Computed values

Crystal & Symmetry & Case & Functional & Remark & Result \\
\hline
tetragonal YPd$_2$Si$_2$ & I4/mmm, No. 139 & relaxed using the r2SCAN functional & r²SCAN + Boltzmann transport with a constant mean free path & not checked against measurements & Δρ$_⊥$/ρ$_0$ (orbital, averaged over three axes, Bλ = 100 T·nm) 0.76 %; Δρ$_⊥$/ρ$_0$ (orbital, averaged over three axes, Bλ = 1000 T·nm) 23 %; longitudinal orbital MR (three-axis average, field × mean free path = 100 T nm) 0.29 %; longitudinal orbital MR (three-axis average, field × mean free path = 1000 T nm) 12 % \\
oxygen vacancy containing a single hydrogen atom, low-density amorphous InGaZnO$_4$, 5.53 g/cc & - & avg. of 3 sites, NN = 3 In + 1 Ga, ε$_F$ at CBM, vs. 1/2 O$_2$ and 1/2 H$_2$ & HSE06 & a learned potential made the glass; not checked against measurements & E$_f$ (q = +1) 3.18 eV \\